Simulation summary

DFT-r2SCAN gives the dilute point defect B_Si in tetragonal Hf3Si2 (P4/mbm, No. 127) an enthalpy of solution at saturation of 1.30 eV and a solute relaxation volume of -8.2 Å³ per solute atom.
DFT-r2SCAN predicts that tetragonal TiW7 (100) (P4/mmm, No. 123) (terminated by 4 W over TiW3) has a work function of 4.84 eV.
r2SCAN+rVV10 gives In7GaP8 (F-43m) an energy above hull (E_hull) of 14 meV atom⁻¹, a crystal binding energy relative to isolated atoms of 3.48 eV per atom and a theoretical density of 4.70 g/cm³.
DFT-r2SCAN gives a neutral S vacancy in Cu2ZnSnS4 (I-4) (S-rich) a defect formation energy without geometry optimisation of 3.09 eV and a total moment difference (final − initial) of 0.0 Bohr magnetons.